First-principles data

clean (0001) facet of Ru, reaction HfCl4 → HfCl3* + Cl* at a full inhibitor layer of (dimethylamino)dimethyl(octyl)silane (bound by SiMe2(nOct)(NMe2) → SiC12H28N* + ½ H2; 1.9 per nm²), less one molecule per cell,, 1.57 nm² of surface per supercell / r2SCAN+rVV10 (remark: the inhibitors move aside, over an unknown barrier; the reference layer relaxed to a lower form) / Bader charge on the reacting Hf atom in the transition state 2.04 e / Bader charge on the reacting Cl atom in the transition state -0.58 e
dried non-crystalline SiO2 featuring exposed, strained Si sites and free OH groups at an areal density of 1.4 nm⁻², reaction [C6H5N]H* + Hf(NMe2)4 → [C6H5N]Hf(NMe2)3* + HNMe2 (Hf(NMe2)4 = tetrakis(dimethylamido)hafnium) at a full inhibitor layer of aniline (bound by aniline → C6H6N* + H*; 1.4 per nm²), less one molecule per cell,, 1.45 nm² of surface per supercell / r2SCAN+rVV10 (remark: one patch of a glass that a learned potential made; the slab has a lower form) / Bader charge on the reacting Hf atom in the transition state 2.42 e
clean (111) facet of Cu, reaction Hf(NMe2)4 → Hf(NMe2)3* + NMe2* (Hf(NMe2)4 = tetrakis(dimethylamido)hafnium) at a full inhibitor layer of isopropanol (bound by iPrOH → C3H7O* + ½ H2; 3.4 per nm²), less one molecule per cell,, 1.48 nm² of surface per supercell / r2SCAN+rVV10 (remark: an unconfirmed saddle; the inhibitors move aside, over an unknown barrier) / Bader charge on the reacting Hf atom in the transition state 2.28 e / Bader charge on the reacting N atom in the transition state -1.14 e
amorphous HfO2 surface with an OH density of 6.7 nm⁻², reaction O-H* + HfCl4 → O-HfCl3* + HCl at a full inhibitor layer of butyltrihydroxysilane (bound by Si(nBu)(OH)3 + OH* → SiC4H11O3* + H2O; 4.2 per nm²), 1.19 nm² of surface per supercell / r2SCAN+rVV10 (remark: an unconfirmed saddle; one patch of a glass that a learned potential made; other bonds change too; the reference layer relaxed to a lower form) / Bader charge on the reacting Hf atom in the transition state 2.60 e / Bader charge on the reacting Cl atom in the transition state -0.41 e
bare WC(0001), ending in W, reaction Hf(NEtMe)4 → Hf(NEtMe)3* + NEtMe* (Hf(NEtMe)4 = tetrakis(ethylmethylamido)hafnium), 0.88 nm² cell / r2SCAN+rVV10 (remark: crowded by its periodic images) / Bader charge on the reacting Hf atom in the transition state 2.15 e / Bader charge on the reacting N atom in the transition state -1.22 e
bare NiAl(110) surface, reaction Hf(MeCp)2Me(OMe) → Hf(MeCp)2Me* + OMe* (Hf(MeCp)2Me(OMe) = methoxo(methyl)bis(methylcyclopentadienyl)hafnium), 0.92 nm² of surface per supercell / r2SCAN+rVV10 (remark: crowded by its periodic images) / Bader charge on the reacting Hf atom in the transition state 2.05 e / Bader charge on the reacting O atom in the transition state -1.38 e
amorphous Si3N4 surface with 4.3 NH2 nm⁻² and 4.3 NH nm⁻², reaction N-H* + Hf(NMe2)4 → N-Hf(NMe2)3* + HNMe2 (Hf(NMe2)4 = tetrakis(dimethylamido)hafnium) at a full inhibitor layer of (3-aminopropyl)triethoxysilane (bound by APTES → SiC9H22NO3* + H*; 1.7 per nm²), less one molecule per cell,, 1.16 nm² of surface per supercell / r2SCAN+rVV10 (remark: one patch of a glass that a learned potential made; the slab has a lower form) / Bader charge on the reacting Hf atom in the transition state 2.50 e